- V2Mn2CsO7Cl (Pma2, #28): r²SCAN+U largest atomic magnetic moment 4.14 Bohr magnetons, magnetic polarization J 0.00 T, magnetic energy difference ΔE = E_other − EFM (lowest-energy other order) -15 meV per magnetic atom
- InPd4 (I4/m, #87): DFT-r2SCAN total magnetic moment per atom 0.00 μ_B/atom
- AlPt3Lu3Si2 (P-62m, #189): DFT-r2SCAN total magnetic moment per atom 0.00 μ_B/atom
- BiZr2Sb3 (P2_1/m, #11): DFT-r2SCAN formation energy per atom -0.54 eV per atom
- CaKF3 (R3c, #161): r²SCAN0 calculated energy gap 10.08 eV; vs expt.: CaKF3 (Pnma): band gap 10.86 eV
- CuFeS2 (Cm): DFT-HSE06 calculated energy gap 1.09 eV; vs expt.: CuFeS2 (chalcopyrite, I-42d): band gap 0.53 eV
- NbSrLiS4 (I-4, #82): r²SCANh calculated energy gap 2.37 eV
- Yb2O3 (R-3c), U: 5, valence: 3: r²SCAN+U, with Yb³⁺ and U = 5 eV r2SCAN+U energy of the highest occupied 4f state -2.5 eV, bottom of the unoccupied 4f states (r2SCAN+U) 3.5 eV